Computed values

NaRaH3 (Pm-3m, cubic) by r2SCAN => mean Bader charge (Na) 0.80 e, mean Bader charge (Ra) 1.46 e, mean Bader charge (H) -0.76 e
V3WSe8 (Cm, monoclinic) by HSE06 => calculated band gap 0.70 eV
La4Co3Ni (Pmm2) by r2SCAN => electrons per atom (filled shells, Ni 3d) 8.8, band centre from the Fermi level (filled shells, Ni 3d) -2.02 eV
Co4Cu (I4/m, tetragonal) by r2SCAN => unscreened plasma energy of free electrons 7.17 eV, least unscreened plasma energy over polarisations 7.04 eV, lowest plasmon 11.86 eV, plasmonic quality −ε1/ε2 at 633 nm 0.44, sunlight absorbed by an opaque piece 29 %, daylight through a 10 nm film 22 %
MgTaPd4 (C2/m, monoclinic) by r2SCAN => quadrupole coupling size (Ta) 240 MHz, highest NQR line (Ta) 51.4 MHz
CsSr2Cl5 (Immm, orthorhombic) by r²SCAN+rVV10 => elastic constant (C11) 39.5 GPa, elastic constant (C12) 17.2 GPa, elastic constant (C13) 13.3 GPa, elastic constant (C22) 57.1 GPa, elastic constant (C23) 16.4 GPa, elastic constant (C33) 48.3 GPa
La5SiTe4 (I4/m, tetragonal) by r²SCAN+rVV10 => bulk modulus 59 GPa
Sr14Sn3P12 (R3, rhombohedral) by r²SCAN+rVV10 => elastic constant (C11) 88.4 GPa, elastic constant (C12) 28.4 GPa, elastic constant (C13) 29.4 GPa, elastic constant (C33) 67.4 GPa, elastic constant (C44) 31.7 GPa, elastic constant (C14) 2.4 GPa
CaCu2Ga2 (I4/mmm, tetragonal) by r2SCAN => energy of formation -0.33 eV/atom
Y3MgPd2CuAl2 (Amm2, orthorhombic) by r2SCAN => absorption of a small sphere in water (400 to 700 nm) 19 μm²/μm³, absorption of a small sphere in water (700 to 1350 nm) 6.4 μm²/μm³
Ti2VCuN (P4/mmm, tetragonal) by r2SCAN => states at the Fermi level 0.52 per eV per atom
Ba2PtIn (Cm, monoclinic) by r²SCAN+rVV10 => interband ε2 (0.5 eV) 50, interband ε2 (0.75 eV) 33, interband ε2 (1 eV) 22, interband ε2 (1.25 eV) 23, interband ε2 (1.5 eV) 15, interband ε2 (2 eV) 7.7
CaFeSiO5 (C2/c, monoclinic) by HSE06 => sizes of the largest moments within atomic spheres (Fe) 3.30 μB
HfTe3 (Cmcm, orthorhombic) by r²SCAN+rVV10 => colour CIELAB (L*) 67, colour CIELAB (a*) 0.00, colour CIELAB (b*) 7, colour CIELAB (C*) 7
Y2NiIr3Si4 (P-4m2, tetragonal) by r2SCAN => resistivity times mean free path along worst axis 38.7 ×10⁻¹⁶ Ω m², spin polarisation of current 13 %
Y4Cu3O4S4 (I-42m, tetragonal) by r2SCAN => interband ε2 (3 eV) 0.24, interband ε2 (5 eV) 5.2